First-principles data

## O-vacancy defect near the interface of an amorphous Al2O3 film on amorphous InGaZn4O7, 6.4 Å into the amorphous InGaZn4O7 from interface 1, at a site bonded to 1 Ga + 1 In + 2 Zn
DFT-HSE06 results
remark: one site in one model; this method missed its lab check
one third of the trace of the 115In hyperfine tensor A, atom with the most spin, charge state +1: 3681.6 MHz

## an O vacancy near the interface of amorphous SiO2 on amorphous InGaZnO4 (model 2), 2.3 Å into the amorphous InGaZnO4 from interface 1, at a site bonded to 1 Ga + 1 In + 1 Zn
DFT-HSE06 results
remark: one site in one model; this method missed its lab check
one third of the trace of the 115In hyperfine tensor A, atom with the most spin, charge state +1: 2966.9 MHz

## interstitial H near the interface of amorphous HfO2 on amorphous InGa3Zn2O8, 0.9 Å into the amorphous InGa3Zn2O8 from interface 1, bonded to 1 O at charge +1, bonded to 1 O at charge -1
DFT-HSE06 results
remark: one site in one model; the H stays a proton, with its electrons on the stack's own atoms; this method missed its lab check
one third of the trace of the 115In hyperfine tensor A, atom with the most spin, charge state 0: 4649.9 MHz

## As-vacancy defect near the Al2O3–In0.5Ga0.5As(001) (cation-terminated) interface, 4.8 Å into the In0.5Ga0.5As from interface 2, the lower cation-terminated (001) face of In0.5Ga0.5As against Al2O3, at a site bonded to 2 Ga + 2 In
DFT-HSE06 results
remark: one site in one model; this method missed its lab check
one third of the trace of the 115In hyperfine tensor A, atom with the most spin, charge state 0: 4608.0 MHz

## V_O + 2H near the interface of a-Al2O3 on bixbyite In2O3(001), 0.1 Å into the amorphous Al2O3 from interface 1
DFT-HSE06 results
remark: one site in one model; the passivant doesn't stay bonded at the defect; this method missed its lab check
one third of the trace of the 115In hyperfine tensor A, atom with the most spin, charge state +3: 5159.4 MHz

## an O vacancy near the interface of amorphous HfO2 on amorphous In3GaZn2O8, 0.7 Å into the amorphous In3GaZn2O8 from interface 2, at a site bonded to 1 Hf + 3 In
DFT-HSE06 results
remark: one site in one model; this method missed its lab check
one third of the trace of the 115In hyperfine tensor A, atom with the most spin, charge state +1: 6297.3 MHz

## an O vacancy near the interface of amorphous Al2O3 on amorphous InGa3Zn2O8, 4.9 Å into the amorphous InGa3Zn2O8 from interface 1, at a site bonded to 1 Ga + 1 In + 1 Zn
DFT-HSE06 results
remark: one site in one model; this method missed its lab check
one third of the trace of the 115In hyperfine tensor A, atom with the most spin, charge state +1: 5911.9 MHz